{"formula": "BaMgSnAs2", "sg": "Cmc21", "case": "(100) surface, 9.1 Å film", "xc": "PET-OMat-S (machine-learned potential)", "surface formation energy [J m-2]": 0.5}
{"formula": "CrRh₃", "sg": "P6₃/mmc", "case": "(0001) face, slab thickness = 4.2 Å", "xc": "GGA-PBEsol", "surface formation energy [J m-2]": 2.5}
{"formula": "CaMgBi", "sg": "I4/mmm", "case": "(100) face, slab thickness = 4.5 Å", "xc": "r²SCAN", "surface formation energy [J m-2]": 0.7}
{"formula": "CuGaAl", "sg": "P4/nmm", "case": "(100) surface, 4.1 Å film", "xc": "r²SCAN", "surface formation energy [J m-2]": 1.2}
{"formula": "V₂MoMn", "sg": "Fm-3m", "case": "(110) face, slab thickness = 6.2 Å", "xc": "GGA-PBEsol", "surface formation energy [J m-2]": 3.3}
{"formula": "Ir6Al2B", "sg": "Fm-3m", "case": "(111) surface, 18.1 Å film", "xc": "vdW-DF-cx", "remark": "doubtful: it includes the strain energy of another functional's geometry", "surface formation energy [J m-2]": 2.8}
{"formula": "Nb₅In", "sg": "P4/mmm", "case": "(110) face, slab thickness = 4.8 Å", "xc": "r2SCAN+rVV10", "remark": "doubtful: it includes the strain energy of another functional's geometry", "surface formation energy [J m-2]": 2.2}
{"formula": "Sr₃SiO", "sg": "Pnma", "case": "(001) face, slab thickness = 14.1 Å", "xc": "AM05", "remark": "doubtful: it includes the strain energy of another functional's geometry", "surface formation energy [J m-2]": 0.8}
{"formula": "Zr₅In", "sg": "Cmmm", "case": "(010) face, slab thickness = 20.4 Å", "xc": "r²SCAN", "surface formation energy [J m-2]": 1.8}
{"formula": "Fe₄ZnGa", "sg": "C2/m", "case": "(010) face, slab thickness = 6.0 Å", "xc": "HSE06", "remark": "doubtful: it includes the strain energy of another functional's geometry", "surface formation energy [J m-2]": 1.5}
{"formula": "Ag₅Se₂S", "sg": "Imm2", "case": "(100) face, slab thickness = 4.4 Å", "xc": "HSE06", "remark": "doubtful: it includes the strain energy of another functional's geometry", "surface formation energy [J m-2]": 0.1}
{"formula": "TiHfNbC₃", "sg": "I4mm", "case": "(110) face, slab thickness = 6.7 Å", "xc": "r²SCAN", "surface formation energy [J m-2]": 1.7}
{"formula": "RhPt₂Pd₈", "sg": "C2/m", "case": "(001) face, slab thickness = 5.9 Å", "xc": "GGA-PBEsol", "surface formation energy [J m-2]": 2.2}
{"formula": "YScN₂", "sg": "I4₁/amd", "case": "(001) face, slab thickness = 9.3 Å", "xc": "LDA", "surface formation energy [J m-2]": 1.3}
{"formula": "Ba₂Sr₈Mg", "sg": "C2/m", "case": "(110) face, slab thickness = 6.1 Å", "xc": "r2SCAN+SOC", "remark": "doubtful: it includes the strain energy of another functional's geometry", "surface formation energy [J m-2]": 0.4}
{"formula": "VMo₄", "sg": "R-3m", "case": "(0001) face, slab thickness = 17.9 Å", "xc": "r2SCAN+SOC", "remark": "doubtful: it includes the strain energy of another functional's geometry", "surface formation energy [J m-2]": 3.3}
{"formula": "VMo₂CrN₄", "sg": "P-6m2", "case": "(11-20) face, slab thickness = 5.5 Å", "xc": "HSE06", "remark": "doubtful: it includes the strain energy of another functional's geometry", "surface formation energy [J m-2]": 2.6}
{"formula": "Pd₂Au₃In₂", "sg": "C2/m", "case": "(100) face, slab thickness = 8.6 Å", "xc": "GGA-PBEsol", "surface formation energy [J m-2]": 1.4}
{"formula": "HfPtAl", "sg": "P-62m", "case": "(10-10) face, slab thickness = 12.3 Å", "xc": "r²SCAN", "surface formation energy [J m-2]": 2.2}
{"formula": "Fr₂NbSeBr₅", "sg": "I4mm", "case": "(100) face, slab thickness = 7.6 Å", "xc": "HSE06", "surface formation energy [J m-2]": 0.1}
{"formula": "CaPt₂Ga₂", "sg": "P4/nmm", "case": "(100) face, slab thickness = 8.2 Å", "xc": "LDA", "remark": "doubtful: it includes the strain energy of another functional's geometry", "surface formation energy [J m-2]": 1.3}
{"formula": "Fr2NaInF6", "sg": "Fm-3m", "case": "(110) surface, 12.7 Å film", "xc": "r2SCAN+SOC", "remark": "doubtful: it includes the strain energy of another functional's geometry", "surface formation energy [J m-2]": 0.4}
{"formula": "D023 ZrAl3", "sg": "I4/mmm", "case": "(100) surface, 8.0 Å film", "xc": "PET-OMat-S (machine-learned potential)", "surface formation energy [J m-2]": 1.6}
{"formula": "Bi₂O₂Se", "sg": "C2/c", "case": "(100) face, slab thickness = 4.1 Å", "xc": "vdW-DF2", "remark": "doubtful: it includes the strain energy of another functional's geometry", "surface formation energy [J m-2]": 0.3}